{"formula": "K3SbTe3", "sg": "R3m, no. 160", "xc": "r2SCAN", "lowest optical phonon at the zone centre (negative if imaginary) [cm⁻¹]": 45.44}
{"formula": "SnPbGe2", "sg": "Pmc21, no. 26", "xc": "HSE06", "lowest optical phonon at the zone centre (negative if imaginary) [cm⁻¹]": 30.47}